We ran r2SCAN+rVV10 on Hg2AsCl2 (C2/m) and found that its gap slope with pressure is 19.1 meV/GPa, its theoretical gap slope with log volume is -0.83 eV, its theoretical least direct gap slope with log volume is -1.32 eV and its hydrostatic bulk modulus is 43.7 GPa.

When ordered Sr0.75Ca0.25 (Pm-3m, No. 221) is calculated with r2SCAN, the states at the Fermi level is 0.81 per eV per atom.